hybrid DFT (HSE06) gives the Ti–Sn complex (Ti_Hf–Sn_Hf) in monoclinic HfO2 [P2_1/c, no. 14] (charge -1, spin 1/2, about C1 symmetry, nucleus: O with 3 Hf at 2.12 to 2.21 Å and 1 Ti at 2.19 Å, 2.19 Å from the atom with the most spin) a ¹⁷O hyperfine coupling (Axx + Ayy + Azz)/3 of 2.39 MHz, an anisotropic ¹⁷O hyperfine coupling constant b (A∥ = a + 2b) of -1.85 MHz, an eQV_zz/h at the ¹⁷O nucleus of -0.63 MHz, a quadrupolar asymmetry parameter ηQ of 0.53, a spin-up minus spin-down electron count in the atom's Voronoi cell of 0.015 electrons and a PAW-sphere p spin population of the atom of 0.001 electrons.

DD-PBE0 on HSE06 geometries gives Pt on Al's site in α-Al2O3 [R-3c] (charge +2, spin 1/2, about C1 symmetry, nucleus: O with 3 Al at 1.89 to 2.18 Å and 1 Pt at 1.90 Å, 1.9 Å from the atom with the most spin) a ¹⁷O hyperfine coupling (Axx + Ayy + Azz)/3 of -37.9 MHz, an anisotropic ¹⁷O hyperfine coupling constant b (A∥ = a + 2b) of -63.8 MHz, an eQV_zz/h at the ¹⁷O nucleus of 6.50 MHz and a spin-up minus spin-down electron count in the atom's Voronoi cell of 0.377 electrons.

hybrid DFT (HSE06) gives Ga on Hf's site next to W on Hf's site in HfZrO4 [Pc] (polar orthorhombic phase, Hf and Zr in alternate (001) planes, charge 0, spin 1/2, about C1 symmetry, nucleus: O with 1 Ga at 2.07 Å, 2 Zr at 2.17 to 2.32 Å and 1 W at 2.21 Å, 2.21 Å from the atom with the most spin) a ¹⁷O hyperfine coupling (Axx + Ayy + Azz)/3 of -1.50 MHz, an anisotropic ¹⁷O hyperfine coupling constant b (A∥ = a + 2b) of -4.05 MHz, an eQV_zz/h at the ¹⁷O nucleus of -1.91 MHz, a quadrupolar asymmetry parameter ηQ of 0.57, a spin-up minus spin-down electron count in the atom's Voronoi cell of 0.029 electrons and a PAW-sphere p spin population of the atom of 0.011 electrons.

DD-PBE0 on HSE06 geometries predicts that the Li–N complex (Li_i–N_O) in beta-Ga2O3 [C2/m, no. 12] (charge +1, spin 1/2, on the O site with 3 Ga at a mean 1.87 Å, about C1 symmetry, nucleus: O with 3 Ga at 1.84 to 1.96 Å, 2.69 Å from the atom with the most spin) has a ¹⁷O hyperfine coupling (Axx + Ayy + Azz)/3 of -19.9 MHz, an anisotropic ¹⁷O hyperfine coupling constant b (A∥ = a + 2b) of -8.64 MHz, an eQV_zz/h at the ¹⁷O nucleus of 5.71 MHz and a spin-up minus spin-down electron count in the atom's Voronoi cell of 0.048 electrons.

PBEsol on HSE06 geometries gives the Si–Ge complex (Si_Zr–Ge_Zr) in monoclinic ZrO2 (charge -1, spin 1/2, about C1 symmetry, nucleus: O with 3 Zr at 2.12 to 2.19 Å, 2.57 Å from the atom with the most spin) (remark: this charge is never the stable one) a ¹⁷O hyperfine coupling (Axx + Ayy + Azz)/3 of -61.7 MHz, an anisotropic ¹⁷O hyperfine coupling constant b (A∥ = a + 2b) of -12.8 MHz, an eQV_zz/h at the ¹⁷O nucleus of -0.81 MHz and a spin-up minus spin-down electron count in the atom's Voronoi cell of 0.097 electrons.